{"compound": "bare Si(100), with buckled dimers (p(2×2))", "system": "surface Si atom (bonded to 3 Si, and to N of the adsorbate; 0.3 Å below the adsorbate-free surface's top heavy atom; one of 2 alike) beside reacted N2H4 (split into 2 × NH2 (on Si)), coverage 0.85 per nm²", "method": "PBEsol ΔSCF on r2SCAN+rVV10 geometries", "remark": "other products may be lower", "binding energy Eb of the silicon 2p3/2 level with respect to the vacuum level of the surface without adsorbates (calibrated to one measured line) [eV]": 104.72, "Si 2p3/2 binding energy shift relative to the substrate peak [eV]": 0.38}
{"compound": "α-cristobalite SiO₂(101) surface with 4.9 single silanol groups per nm²", "system": "Si atom (in Cl2Si; bonded to 2 Cl, and to O of the surface) of the adsorbed product of the step O-Si(nPr)Cl2* + H → O-SiCl2* + C3H8 (earlier: Si(nPr)Cl3 binds at O-H and loses Cl as HCl), adsorbed at an areal density of 0.61/nm²", "method": "PBEsol ΔSCF on r2SCAN+rVV10 geometries", "remark": "its lab check passed, but had no case like this; the product may have lower forms", "binding energy Eb of the silicon 2p3/2 level with respect to the vacuum level of the surface without adsorbates (calibrated to one measured line) [eV]": 108.66, "Si 2p3/2 binding energy shift relative to the substrate peak [eV]": 0.26}
{"compound": "bare (0001)-oriented β-Si₃N₄ surface", "system": "surface Si atom (bonded to 3 N, and to S of the adsorbate; 0.3 Å below the adsorbate-free surface's top heavy atom) beside intact adsorbed EtSH, adsorbed at an areal density of 0.67/nm²", "method": "PBEsol ΔSCF on r2SCAN+rVV10 geometries", "remark": "its lab check passed, but had no case like this; the surface is metastable, as it has a lower form; at best metastable, as a reacted form is lower", "binding energy Eb of the silicon 2p3/2 level with respect to the vacuum level of the surface without adsorbates (calibrated to one measured line) [eV]": 106.80, "Si 2p3/2 binding energy shift relative to the substrate peak [eV]": 0.07}